| formula | space group | case | theory | result | experiment |
|---|---|---|---|---|---|
| C15 ScAl2 | Fd-3m | at 2.5 GPa | PBEsol | lowest zone-centre optic mode frequency (negative when imaginary) 164.4 1/cm | - |
| tetragonal CoSn2 | I4/mcm | +1.5% biaxial strain parallel to (001) | PET-OMat-S (machine-learned potential) | lowest zone-centre optic mode frequency (negative when imaginary) 93.82 1/cm | - |
| monoclinic W7Cr | C2/m | - | GFN1-xTB (tight binding) | lowest zone-centre optic mode frequency (negative when imaginary) 99.15 1/cm | - |
| monoclinic ScGaAl2O6 | Pm | - | SevenNet-0 (machine-learned potential) | lowest zone-centre optic mode frequency (negative when imaginary) -46.85 1/cm | - |
| SnSi3O8 | R3m | - | PBEsol | lowest zone-centre optic mode frequency (negative when imaginary) -196.0 1/cm | - |
| cubic SrF2 | Fm-3m | - | PBE | lowest zone-centre optic mode frequency (negative when imaginary) 195.5 1/cm | - |
| rutile SnO2 | P42/mnm | -0.75% biaxial strain parallel to (110) | rigid-ion Morse (force field) | lowest zone-centre optic mode frequency (negative when imaginary) 165.5 1/cm | - |
| hexagonal SnGe | P63mc | +1.6% uniaxial deformation along [11-20] | r2SCAN | lowest zone-centre optic mode frequency (negative when imaginary) 40.77 1/cm | - |
| trigonal InAlPAs | P3m1 | - | PBE | lowest zone-centre optic mode frequency (negative when imaginary) 67.43 1/cm | - |
| monoclinic ZrHfO4 | P21/c | -2.25% [001] uniaxial strain, lateral dimensions fixed | PBEsol | lowest zone-centre optic mode frequency (negative when imaginary) 81.08 1/cm | - |
| monoclinic RbLuAg8Sb4 | C2/m | - | PET-OMAD-S (machine-learned potential) | lowest zone-centre optic mode frequency (negative when imaginary) 34.75 1/cm | - |
| cubic TaRu3 | Pm-3m | +1% uniaxial deformation along [110] | PBEsol | lowest zone-centre optic mode frequency (negative when imaginary) 122.9 1/cm | - |
| Ru5Ga3 | Cmmm | - | MACE-MPA-0 (machine-learned potential) | lowest zone-centre optic mode frequency (negative when imaginary) -34.35 1/cm | - |
| orthorhombic TiGeO4 | Cmmm | pressure: 5 GPa | PBEsol | lowest zone-centre optic mode frequency (negative when imaginary) 128.0 1/cm | - |
| In2GaAlO6 | P-6m2 | +0.75% uniaxial strain along [0001] | PBEsol | lowest zone-centre optic mode frequency (negative when imaginary) 86.39 1/cm; mean clamped-ion dielectric constant 4.243; mean long-wavelength refractive index 2.060; birefringence n∥ − n⊥ relative to the optic axis -0.019 | - |
| Ga5NP3As | Imm2 | - | PBEsol | lowest zone-centre optic mode frequency (negative when imaginary) 65.23 1/cm | - |
| orthorhombic Li4Cl3Br | Cmmm | -3% uniaxial deformation along [100] | PBE | lowest zone-centre optic mode frequency (negative when imaginary) 85.03 1/cm | - |
| MgZnO2 | P3m1 | -2% uniaxial strain along [0001] | PBE | lowest zone-centre optic mode frequency (negative when imaginary) 132.4 1/cm; mean clamped-ion dielectric constant 3.770 | - |
| monoclinic PtNiAu2 | P2/m | - | MACE-MPA-0 (machine-learned potential) | lowest zone-centre optic mode frequency (negative when imaginary) 19.68 1/cm | - |
| Sb2S3 | - | 2D form, isotropic in-plane strain of +1% | PET-OMat-S (machine-learned potential) | lowest zone-centre optic mode frequency (negative when imaginary) 44.76 1/cm | - |
| tetragonal Al3PAs2 | I-4m2 | +2.25% uniaxial deformation along [100] | LDA | lowest zone-centre optic mode frequency (negative when imaginary) 90.81 1/cm; mean clamped-ion dielectric constant 9.173; mean long-wavelength refractive index 3.029 | - |
| willemite-II Si3N4 | I-43d | +1.12% shear strain between [001] and [110] | PBE | lowest zone-centre optic mode frequency (negative when imaginary) 276.4 1/cm; mean clamped-ion dielectric constant 4.693; mean long-wavelength refractive index 2.166 | unstrained Si3N4 (amorphous): refractive index 2.06 (at 436 nm); unstrained Si3N4 (phase not stated): electronic permittivity 4 |
| tetragonal GeHfO4 | P-421m | - | PBEsol | lowest zone-centre optic mode frequency (negative when imaginary) 91.21 1/cm; mean clamped-ion dielectric constant 4.715; mean long-wavelength refractive index 2.171; birefringence n∥ − n⊥ relative to the optic axis 0.119 | - |
| ferroelectric NaNO2 | - | - | PET-MAD-S 1.6 (machine-learned potential) | lowest zone-centre optic mode frequency (negative when imaginary) 127.8 1/cm | - |